Task: estimate the DFT-r2SCAN result for GaAlO<sub>3</sub> in R32.
Answer: net magnetization 0.00 μB per atom

Q: What does DFT-r2SCAN give for stannite-type CuZn<sub>2</sub>InS<sub>4</sub>?
A: The minimum swap energy ΔE<sub>swap</sub> over pairs of unlike atoms is 0.26 eV.

Task: estimate the DFT-HSE06 result for TbAgSe2 in I41md (remark: 4f levels left out).
Answer: theoretical energy band gap 1.43 eV

Task: estimate the r²SCAN+U result for rhombohedral LaCuO<sub>3</sub>.
Answer: theoretical E<sub>g</sub> (direct) 1.14 eV